First-principles data

Re$_{3}$Al in R$\bar{3}$m, #166; DFT-PBEsol; density of states within about 0.2 eV of the Fermi level: 0.740 states/eV per atom; mean Fermi velocity: 4.670 10⁵ m/s
Zn$_{3}$GeO$_{4}$ in Cm, #8, pressure: 6 GPa; DFT-PBEsol; volume: 12.0 Å³ per atom
AlAgRuW in F$\bar{4}$3m, #216; PET-OMAD-S (machine-learned potential); lowest optical phonon at the zone centre (negative if imaginary): 102.7 cm⁻¹
Ru3Rh in P-6m2, -0.5% biaxial strain in the (0001) plane; WC; density of states within about 0.2 eV of the Fermi level: 0.889 states/eV per atom; mean Fermi velocity: 5.246 10⁵ m/s
Ga$_{5}$AlSe$_{6}$, ultrathin sheet, +1.5% in-plane biaxial strain; PET-MAD-S 1.6+D3(BJ) (machine-learned potential); energy relative to the unstrained cell: 4.133 meV/atom; mean in-plane stress, positive in tension: 1.398 N/m
WSSe, sheet, +2% biaxial strain in its plane; DFT-PBEsol (remark: doubtful); electron affinity: 4.33 eV
CuCaOS in Pmmm, #47, pressure: 20 GPa; DFT-PBEsol; volume: 13.4 Å³ per atom
3C-SiC in F-43m; GFN1-xTB (tight binding); energy relative to the P3m1 structure: -17.96 meV/atom
MoZrTi$_{2}$Si$_{4}$ in Pm, #6, ε_[001] = -3%, uniaxial; DFT-PBE; calculated band gap: 0.00 eV
TaSc$_{2}$SbN$_{4}$ in P$\bar{6}$m2, #187; WC; density of states within about 0.2 eV of the Fermi level: 0.214 states/eV per atom
GeSiO$_{4}$ in Cmmm, #65; GW (G0W0 from PBE); calculated band gap: 5.54 eV
β-Si$_{3}$N$_{4}$, ε_[0001] = +1.5%, uniaxial; PET-OMat-S (machine-learned potential); energy relative to the unstrained cell: 3.435 meV/atom; uniaxial stress, positive in tension: 6.795 GPa